{"compound": "BaNi2Si(100) slab", "space_group": "Pmmn", "system": "thickness t = 10.0 Å", "method": "r2SCAN", "surface energy per unit area [J m-2]": 1.12}
{"compound": "CuAlSe2", "space_group": "P42/m", "system": "(101) surface, 12.5 Å film", "method": "PBEsol", "E_vac − E_VBM [eV]": 5.70}